HSE06-D3(BJ)//r2SCAN+rVV10 predicts that (cyclopentadienyl)trimethoxohafnium adsorbed on a full inhibitor layer of (dimethylamino)trimethylsilane (bound by SiMe3(NMe2) + H* → SiC3H9* + C2H7N; 2.8 per nm²), less one molecule per cell, on amorphous SiO₂ with 4.1 OH/nm² (1.45 nm² cell) (remark: not checked against measurements; one patch of a glass that a learned potential made; the slab has a lower form) has an energy of molecular adsorption, with negative values meaning bound of -0.77 eV.